Compound; Symmetry; Functional; Hole effective mass (harmonic mean over directions) [m_0]; G_Hill [GPa]; Young's modulus (Voigt–Reuss–Hill average) [GPa]; Single-crystal elastic constant C11 [GPa]; Single-crystal elastic constant C12 [GPa]
Y2O2ClBr; P4mm, No. 99; SOGGA; 0.802; 29.07; 71.36; 164.9; 47.81